Simulation summary

With rev-vdW-DF2, we obtain for CCHCHCHC* on Al/Ni-terminated NiAl(110) a shortest bond from adsorbate C to surface Ni of 1.86 Å, a shortest bond from adsorbate C to surface Al of 2.11 Å, a longest C-C bond length within the adsorbate of 1.42 Å and a longest C-H bond length within the adsorbate of 1.10 Å.